- AlGaBN3 (No. 156), at 6 GPa: GW (G0W0 from PBE) theoretical energy band gap 4.80 eV
- Cd2AsI (No. 160): PBE+D3(BJ) (remark: doubtful) single-crystal elastic constant C44 2.66 GPa, Poisson's ratio from the Hill-averaged bulk and shear moduli 0.390, polycrystalline longitudinal sound velocity 2.566 km/s, aggregate shear-wave velocity VS 1.090 km/s, Debye temperature derived from elastic moduli 114.4 K